With rev-vdW-DF2, we obtain for Nb3B2 (P4/mbm) (remark: not checked against measurements) a Gf at 200 °C (harmonic phonon calculation) of -0.645 eV atom⁻¹, a Gf at 300 °C (harmonic phonon calculation) of -0.640 eV atom⁻¹ and a Gf at 400 °C (harmonic phonon calculation) of -0.635 eV atom⁻¹. With scalar-relativistic r2SCAN, we obtain for an isolated neutral Rh–Rh atom pair (spin treatment: unrestricted, state: lowest found) (remark: spin-contaminated, so the true ground state's may differ) a twice the total spin projection (2S_z) at 0.6 Å of 2. Calculations on MgOs3B4 (Cmcm, No. 63) (relaxed using the r2SCAN functional, a the shortest axis and b the longest) with r2SCAN+SOC + Boltzmann transport with a constant mean free path (remark: the same calculation in r2SCAN missed its lab check; so anisotropic that a polycrystal's value can lie far from the mean) yield an apparent carrier concentration from the magnitude of the mean Hall coefficient at 295 K of 11.7 ×10²² cm⁻³ and a Hall mobility per nm of mean free path at 295 K of 0.300 cm2/V·s. Calculations on one Rh atom on free-standing pristine monolayer 1T-PtS2 with HSE06+rVV10 on r2SCAN+rVV10 geometries (remark: not checked against measurements; may not be converged) yield a through-sheet diffusion barrier from the deepest site of 2.45 eV. With RPBE//rev-vdW-DF2, we obtain for CH2C(O)CHCCHC adsorbed on the Rh(111) surface (remark: the same calculation in rev-vdW-DF2 missed its lab check) a formation energy (gas-phase references: CH4, H2O, H2) of 8.64 eV. With HSE06, we obtain for the v_B-v_N associate in BN (F-43m, No. 216) (charge -1, spin 1/2, about Cs symmetry, nucleus: N with 3 B at 1.51 to 1.52 Å, with the most spin) a nitrogen-14 hyperfine interaction tensor eigenvalue closest to zero of 23.2 MHz, an intermediate-magnitude principal value of the ¹⁴N hyperfine tensor of 23.3 MHz, an A(¹⁴N) principal value (largest in magnitude) of 124 MHz and a core-polarization correction to the ¹⁴N Fermi-contact hyperfine coupling of -33.2 MHz. Calculations on the As + Ba system (two neutral atoms in free space) (lowest-energy electronic state found) with scalar-relativistic r2SCAN yield an energy of the HOMO with the atoms 0.3 Å apart of -3.21 eV, an energy of the HOMO with the atoms 0.35 Å apart of -2.16 eV, an energy of the HOMO with the atoms 0.4 Å apart of -3.93 eV, an energy of the HOMO with the atoms 0.45 Å apart of -3.36 eV, an energy of the HOMO with the atoms 0.5 Å apart of -3.25 eV and an energy of the HOMO with the atoms 0.6 Å apart of -4.02 eV. With PBEsol + transition-state theory with r2SCAN vibrations, we obtain for Pt2Si (I4/mmm) (stoichiometric crystal) (remark: the same calculation in r2SCAN missed its lab check on diffusion in compounds; a lower path may exist) a local Arrhenius slope −kB ∂ln D/∂(1/T) at 300 °C for net-transport, non-tracer D of Si within the basal plane of 3.52 eV, a lg(D⊥c/(cm²/s)) of Si, net-transport non-tracer diffusivity, T = 100 °C of -49.6, a lg(D⊥c/(cm²/s)) of Si, net-transport non-tracer diffusivity, T = 300 °C of -33.0 and a lg(D⊥c/(cm²/s)) of Si, net-transport non-tracer diffusivity, T = 400 °C of -28.4. With r2SCAN, we obtain for a Ga atom (bonded to 4 O; 3.32 Å from the defect) at interstitial H (charge -1; as H on metal; nearest metals Zn at 1.6 Å, Zn at 1.8 Å, Zn at 2.8 Å, Zn at 3.2 Å and Ga at 3.3 Å) in a-GaZnO (Ga:Zn = 1:2) (remark: not checked against measurements; a learned potential made the glass; usually not the lowest form at this charge; includes a lasting rearrangement of the glass; without the cell's charged background, about 0.2 eV higher per unit of positive charge; with the core hole its sign may differ) a Ga 1s XPS binding energy shift (initial-state approximation) referenced to the mean of all Ga sites in the defect-free film of 0.00 eV and an initial-state chemical shift of the Ga 1s XPS binding energy from the same atom's defect-free value of -0.26 eV. Calculations on the gas-phase reaction TiCp2Me2 + HF → TiCpMe2F + CpH with CCSD(T)//PBE0-D3(BJ) (remark: not checked against measurements; the barrier from the reactants' complex may be much higher) yield a ΔH^‡ at 298 K for one step, referenced to isolated reactants of 85.8 kJ mol⁻¹. Calculations on a single N-for-O substitution in an amorphous InGaZnO4 model obtained by cooling at 270 K ps⁻¹ (O site, original bond lengths Ga–O 1.83 Å, Zn–O 2.02 Å, In–O 2.14 and 2.21 Å) with r2SCAN (remark: a learned potential made the glass; not checked against measurements, and a related check on crystals missed; a single hole may be bound too weakly; one site in one model) yield a trap depth Ec − Et (+/0) of 1.25 eV, a trap depth Ec − Et (0/-) of 0.79 eV, a trap level Et − Ev (+/0) of 0.26 eV and a trap level Et − Ev (0/-) of 0.73 eV. Calculations on gaseous MnI(CO)3 (name: tricarbonyliodomanganese) with ωB97M-V//ωB97X-D3(BJ) (remark: a ground state's spin is unsure) yield an E(cation//cation) − E(cation//neutral) of -2.15 eV and a change in anion energy upon geometry optimization from the neutral structure of -0.27 eV.